{"compound": "NaLaAl4Si4", "space_group": "P4/mmm", "method": "Meep, on r²SCAN", "wire-grid polarizer extinction ratio at 365 nm [dB]": 40.6, "wire-grid polarizer transmittance at 365 nm [%]": 64}
{"compound": "Pt₃Ir₄Hf₄Sc₃Sb₇", "space_group": "R3m, #160", "method": "Meep, on r²SCAN with the gap of HSE06", "wire-grid polarizer extinction ratio at 365 nm [dB]": 57.7, "wire-grid polarizer transmittance at 365 nm [%]": 57}
{"compound": "half-Heusler SnPdHf", "method": "Meep, on r²SCAN with the gap of HSE06", "wire-grid polarizer extinction ratio at 365 nm [dB]": 46.6, "wire-grid polarizer transmittance at 365 nm [%]": 60}
{"compound": "Ti-W-Bi compound TiW₈Bi", "space_group": "P4/nmm, #129", "method": "Meep, on r²SCAN", "wire-grid polarizer extinction ratio at 365 nm [dB]": 39.3, "wire-grid polarizer transmittance at 365 nm [%]": 64}
{"compound": "divanadium carbide (V₂C)", "space_group": "P4₂/mnm, #136", "method": "Meep, on r²SCAN", "wire-grid polarizer extinction ratio at 365 nm [dB]": 31.3, "wire-grid polarizer transmittance at 365 nm [%]": 65}
{"compound": "Ti-Ta-Re compound TiTaRe₂", "space_group": "P3m1, #156", "method": "Meep, on r²SCAN", "wire-grid polarizer extinction ratio at 365 nm [dB]": 39.7, "wire-grid polarizer transmittance at 365 nm [%]": 65}
{"compound": "Ni₂CoHf₂MgSb₃", "space_group": "Cm, #8", "method": "Meep, on r²SCAN with the gap of HSE06", "wire-grid polarizer extinction ratio at 365 nm [dB]": 48.6, "wire-grid polarizer transmittance at 365 nm [%]": 60}
{"compound": "YZnSi", "space_group": "P63/mmc", "method": "Meep, on r²SCAN", "wire-grid polarizer extinction ratio at 365 nm [dB]": 28.3, "wire-grid polarizer transmittance at 365 nm [%]": 65}
{"compound": "Hf4Sb3Te5", "space_group": "Pmm2", "method": "Meep, on r²SCAN", "wire-grid polarizer extinction ratio at 365 nm [dB]": 40.9, "wire-grid polarizer transmittance at 365 nm [%]": 62}
{"compound": "Bi₂AlGa₂InSb₂", "space_group": "R3m, #160", "system": "gap: HSE06, wavelength: 365, period: 100, width: 27, height: 150", "method": "Meep, on r²SCAN", "wire-grid polarizer extinction ratio at 365 nm [dB]": 55.9, "wire-grid polarizer transmittance at 365 nm [%]": 65}
{"compound": "Li₃AgPb₂Te₄ (lithium silver lead telluride)", "space_group": "P3m1, #156", "method": "Meep, on r²SCAN+rVV10 with the gap of HSE06", "wire-grid polarizer extinction ratio at 365 nm [dB]": 64.3, "wire-grid polarizer transmittance at 365 nm [%]": 57}
{"compound": "Zr₄TiO₅ (zirconium titanium oxide)", "space_group": "P31m, #157", "system": "gap: own, wavelength: 365, period: 100, width: 30, height: 150", "method": "Meep, on r²SCAN+U", "wire-grid polarizer extinction ratio at 365 nm [dB]": 24.8, "wire-grid polarizer transmittance at 365 nm [%]": 66}
{"compound": "Sc₂Os₃Si (scandium osmium silicide)", "space_group": "P6₃/mmc, #194", "method": "Meep, on r²SCAN", "wire-grid polarizer extinction ratio at 365 nm [dB]": 32.5, "wire-grid polarizer transmittance at 365 nm [%]": 66}
{"compound": "Ca₄LaBi₃O (calcium lanthanum bismuth oxide)", "space_group": "P4/mmm, #123", "method": "Meep, on r²SCAN with the gap of HSE06", "wire-grid polarizer extinction ratio at 365 nm [dB]": 25.9, "wire-grid polarizer transmittance at 365 nm [%]": 66}
{"compound": "Os₃Sc₃Ge₂B", "space_group": "P-62m, #189", "system": "gap: HSE06, wavelength: 365, period: 100, width: 30, height: 120", "method": "Meep, on r²SCAN", "wire-grid polarizer extinction ratio at 365 nm [dB]": 38.9, "wire-grid polarizer transmittance at 365 nm [%]": 67}
{"compound": "NbNi2Zn", "space_group": "P63/mmc", "method": "Meep, on r²SCAN", "wire-grid polarizer extinction ratio at 365 nm [dB]": 35.4, "wire-grid polarizer transmittance at 365 nm [%]": 67}